Q: What does HSE06 give for tetragonal LiKS (space group P4/nmm)?
A: The theoretical least direct gap is 4.30 eV.

Q: What does HSE06 give for rhombohedral BiCa2Br (space group R-3m)?
A: The theoretical least direct gap is 1.08 eV.